Simulation summary

compound & symmetry & system & functional & remark & result \\
\hline
bare wurtzite ZnO(10$\bar{1}$0) & - & ordered monolayer of the thiol C11H24S (R-SH → RS* + H*, R = undecyl, H* on a surface anion), molecular coverage 2.98 nm⁻², 1 per periodic cell & rev-vdW-DF2 & this kind of calculation missed its lab check & molecular layer thickness, taken as the vertical distance from the uncoated surface's top atom to the layer's top atom, H not counted 9.4 angstrom \\
clean Ir(111) single-crystal surface & - & ordered monolayer of the sulfonic acid C12H26O3S (R-SO3H → RSO3* + ½ H2, R = dodecyl), molecular coverage 5.24 nm⁻², 1 per periodic cell & rev-vdW-DF2 & this kind of calculation missed its lab check; such changes were mostly too negative & ΔWF upon coating -3.49 eV \\
a-MgAl$_2$O$_4$ & - & one Kr atom & r2SCAN+rVV10 & not checked against measurements; a learned potential made the glass; in some cells a lower path may be missing, or the top is approximate, as no saddle converged & median percolation barrier for permeation through 5 glass cells, each measured from the free gas 5.67 eV; gas permeation activation barrier with zero-point vibrational energy (free gas to the highest point on the easiest path through the amorphous matrix, median for 5 cells) 5.69 eV; median E$_a$ for diffusion (highest transition state on the easiest route through the glass vs. the most stable site, n = 5 cells) 4.05 eV; zero-point-corrected migration barrier (maximum along the most favorable pathway through the glass, referenced to the deepest site, median of 5 simulation cells) 4.06 eV \\
amorphous phase of In-Ga-Zn-O with 5:1:6 cation stoichiometry & - & O atom (neighbours Ga at 1.81 Å (which has 4 O), Zn at 1.89 Å (4 O), Zn at 1.94 Å (4 O)), sample 6, generated by quenching, no defect introduced, smeared by 1 eV, energy axis anchored to the peak position measured for ZnO & r2SCAN with a full core hole & not checked against measurements; a learned potential made the glass & cross section at the 1st of 3 maxima in the O K-edge NEXAFS spectrum 0.84 Mb; absolute height of the 2nd of 3 peaks in the oxygen K-edge absorption spectrum 1.08 Mb; oxygen K-edge X-ray absorption cross section at peak 3 of 3 0.41 Mb \\
Al-substituted ZnTe (F-43m, 1.56% Al occupancy on the Zn site, 2.8×10²⁰ cm⁻³) & - & neutral dopant repeated periodically, cell clamped at the dopant-free r2SCAN+rVV10 lattice, SO coupling ignored & r²SCAN & the same calculation in HSE06 missed its lab check & band-filling shift of the absorption edge for as many electrons in the rigid bands of the dopant-free host 0.534 eV; optical effective mass for the same electron doping modeled by a rigid Fermi-level shift in the undoped host 0.232 m₀; unscreened plasma frequency ħω_p (rigid-band model of the undoped host, same electron density) 1.29 eV \\
hydroxylated monoclinic HfO2(-111), with 2.3 terminal OH, 2.3 bridging OH and 2.3 H2O per nm² & - & C atom (in C4F5; bonded to 2 F and C) of reacted hexafluorobutadiene (split into F (on Hf) and C4F5 (on O)), coverage 0.76 per nm² & r2SCAN ΔSCF on r2SCAN+rVV10 geometries & not checked against measurements; other products may be lower; less sure, as electrons probably drifted into a level that the hole pulls down & BE(C 1s) − BE(C 1s, C bonded to 2 F and C in C$_4$F$_6$ gas) -2.07 eV; final-state contribution to the C 1s core-level shift relative to C bonded to 2 F and C in gas-phase C$_4$F$_6$ -1.13 eV \\
α-cristobalite SiO2(101) with 4.9 single silanols per nm² & - & band of the symmetric C-H stretch of CH3 bonded to Si (3 modes per cell) at the reacting site before the step O-SiMe3* + ZrCl4 → O-ZrCl3* + SiMe3Cl (earlier: SiMe3(NMe2) binds at O-H and loses NMe2 as HNMe2), 1.6 nm² cell & rev-vdW-DF2 & such values missed their lab check in r2SCAN+rVV10 & intensity-weighted band center in the harmonic approximation 2931 cm^-1 \\
isolated Nb adatom on H-terminated Si(100)-(2×1) (one H per dimer atom) & - & allowing chemical reaction with the surface & PBEsol & the same calculation in r2SCAN+rVV10 missed its lab check; an atom lies within the surface; it reacts with the surface, and a lower structure may well be missing; the program warned about an electronic state & E$_{bind}$ vs. free atom (> 0 if bound) 5.39 eV \\
sphalerite-type ZnS(110) with one H$_2$S for each top-layer Zn, one third of them dissociated into SH and H & - & Cl atom (in Cl3Ti; bonded to Ti; one of 3 alike) of the adsorbed product of the step S-H* + TiCl4 → S-TiCl3* + HCl, at a coverage of 0.82/nm² & PBEsol ΔSCF on r2SCAN+rVV10 geometries & its lab check passed, but had no case like this; the surface is metastable, as it has a lower form; the product may have lower forms & BE(Cl 2p3/2) relative to E$_{vac}$ of the surface prior to adsorption (single-line experimental calibration) 203.86 eV \\
alpha-aluminium oxide & R$\bar{3}$c & carbon–vacancy defect pair (CAl–VO), total spin moment of 2 μB in the -1 charge state and 1 μB in the -2 charge state & r2SCAN + one-dimensional multiphonon theory with HSE06 coupling & the same atoms are lower as another defect; it has rearranged away from the named sites; depends on where the coupling is taken; such values missed their lab check badly, and real capture can be far faster & electron capture cross-section σ$_n$ at 300 K via direct multiphonon emission, defect charge q = -1 before capture 1.5e-22 cm² \\
gaseous ZrH2 & - & name: zirconium dihydride & CCSD(T)//ωB97X-D3(BJ) & - & EA_adiab 0.86 eV \\
ligand redistribution HfI$_4$(g) + TiCl$_4$(g) → HfClI$_3$(g) + TiCl$_3$I(g) & - & - & transition-state theory with Eckart tunneling on ωB97M-V//ωB97X-D3(BJ) & not checked against measurements; a lower saddle may exist; overstated, as the saddle lies below the reactants & log10 of the reaction efficiency k/k$_{coll}$ at 100 °C in the high-pressure limit -4.4; log10 of the reaction efficiency k/k$_{coll}$ at 200 °C in the high-pressure limit -4.7; log10 of the reaction efficiency k/k$_{coll}$ at 300 °C in the high-pressure limit -4.8; log10 of the reaction efficiency k/k$_{coll}$ at 400 °C in the high-pressure limit -4.9 \\
BF$_3$/hydroxylated β-Ga$_2$O$_3$(010) with terminal and bridging OH coverages of 5.8 and 5.8 nm⁻² respectively & - & non-dissociative adsorption, θ = 0.73 nm⁻² & r2SCAN+rVV10 & a bond of the surface opens & shortest adsorbate–surface B–O distance 1.45 angstrom; shortest H-bond distance r(H···F), surface O-H donor 1.53 angstrom; largest change in B–F bond distance upon adsorption 0.124 angstrom \\
surface reaction SiF$_2$N(CH$_3$)$_2$* → N(CH$_3$)$_2$* + SiF$_2$* on C54 TiSi$_2$(131) (Si/Ti termination, a < b < c setting) & - & - & harmonic transition-state theory on optB88-vdW//rev-vdW-DF2 & the same calculation in rev-vdW-DF2 missed its lab check on barriers & decadic logarithm of the forward rate coefficient in s⁻¹ at 200 °C 8.2; decadic logarithm of the forward rate coefficient in s⁻¹ at 300 °C 9.1; decadic logarithm of the forward rate coefficient in s⁻¹ at 400 °C 9.8; log10 k$_b$ (s⁻¹ per site, unit coverages) at 300 °C 9.1 \\
MoCl5 adsorbed on Mo(321) precovered with 16.2 B per nm² & - & 1.11 nm² cell & optB88-vdW//rev-vdW-DF2 & the same calculation in rev-vdW-DF2 missed its lab check on clean surfaces; it may split as it lands; the search may have missed a lower arrangement of the layer & adsorption energy (negative values indicate binding) -4.15 eV \\
uncovered (111) face of rhodium & - & C atom (bonded to 3 H and N; one of 9 alike) of intact adsorbed Ta(NMe2)5, at a coverage of 1.01/nm² & r2SCAN ΔSCF on r2SCAN+rVV10 geometries & not checked against measurements; at best metastable, as a reacted form is lower; the hole is probably overscreened in this small cell; a charge-transfer final state, so the main line may lie higher & C 1s XPS chemical shift vs. C bonded to 3 H and N in gas-phase Ta[N(CH3)2]5 (adsorbate-free surface work function added) 0.15 eV \\